Crystal, Symmetry, System, Theory, Bond angle θ(O-H-Sc) [degrees], H···O distance to the nearest acceptor that the O–H bond points toward [angstrom], O···O separation in the O–H···O contact with the nearest acceptor that the bond faces [angstrom], θ(O-H...O) to the closest acceptor in front of the O-H bond [degrees]
cubic Sc2O3, Ia-3, "interstitial H, charge +1, C1 symmetry, atom: the defect's H, with 1 O and 1 Sc as neighbours", r2SCAN, 79, 1.69, 2.57, 145